Computed values

## B$_{4}$CoU (Pbam)
r²SCAN results
volume: 9.6 Å³/atom

## As$_{2}$EuO$_{7}$Rb (R3m)
r²SCAN results
volume: 19.6 Å³/atom